Calculated properties

| crystal | system | method | remark | ETS(covered) − ETS(clean), both relative to the gas phase [eV] |
|---|---|---|---|---|
| HCOOH* → CHOH* + O* on acac-precovered Rh(211) (1.7 acac/nm²) | 1.78 nm² cell, acac: acetylacetonate | rev-vdW-DF2 | this method missed its lab check on clean surfaces' barriers; the clean surface's cell may differ in width | 0.09 |